Formula, Space group, Case, Method, Remark, Result
rhombohedral ordered ZrSe0.75S1.25, R3m, -, HSE, -, theoretical E_gap 0.84 eV
LiCuIn2S4, I-4, -, r2SCAN+rVV10, -, mass per unit volume 4.12 g/cm³; formation energy with respect to competing phases 5 meV atom⁻¹; cohesive energy 3.79 eV per atom
hexagonal TiCd3, P-6m2, -, r2SCAN+rVV10, -, volume 19.8 Å^3/atom
hexagonal Nd3BeAlS7, P63, (10-11) facet, r²SCAN, may be polar, specific surface energy 0.64 J/m^2
tetragonal Zr2MnGe2, P4/mbm, (210) facet, r²SCAN, -, specific surface energy 1.71 J/m^2
cubic K2HgSe, Fm-3m, -, r2SCANh, -, enthalpy of formation -0.94 eV per atom
Sr6Pb12(OH)4S15Br2, C2/m, -, vdW-DF3-opt2, -, volume 24.1 Å^3/atom
tetragonal CaFe2Si2, I4/mmm, -, r²SCAN, -, compression modulus 93 GPa